First-principles data

Formula  Space group  Case  Theory  Remark  Result
4H-carborundum  -  V_C-Sc_Si complex, hk configuration, C(h) and Si(k) sites, total magnetic moment 1 μ_B for q = 0 and 0 μ_B for q = -1  HISS  the spin is unsure; such values missed their lab check  vertical emission energy for radiative electron capture at charge state 0 0.83 eV; vertical excitation energy from the defect level to the CBM, initial charge state -1 1.76 eV; vertical PL energy, valence band hole captured by the defect at q = -1 1.92 eV; vertical hole photoionization energy of the defect in charge state 0 2.85 eV
monoclinic gallium sesquioxide  -  Zn_Ga defect, Ga site with O coordination number 4 and average bond distance 1.84 Å, supercell moment 1 μB for charge 0, 0 μB for charge -1, metastable atomic arrangement for charge -1  HSE06  the host also self-traps holes; such energies were too low in their lab check  vertical PL energy, valence band hole captured by the defect at q = -1 0.13 eV; vertical hole photoionization energy of the defect in charge state 0 2.30 eV
m-hafnium(IV) oxide  -  V_O-N_O complex, O sites: CN = 4 to Hf, d_avg = 2.20 Å, and CN = 3 to Hf, d_avg = 2.08 Å, M = 1 μB (q = 0), 0 μB (q = -1), metastable at q = -1  HISS  the host also self-traps holes; such values missed their lab check  vertical PL energy, valence band hole captured by the defect at q = -1 4.08 eV; vertical hole photoionization energy of the defect in charge state 0 6.20 eV
rutile TiO2  P42/mnm  Rh on Ti's site, net spin 1 μB at charge 0 and 0 μB at charge -1  HSE06  depends on the cell's size; the host also self-traps holes; such energies were too low in their lab check  vertical PL energy, valence band hole captured by the defect at q = -1 0.52 eV; vertical hole photoionization energy of the defect in charge state 0 1.91 eV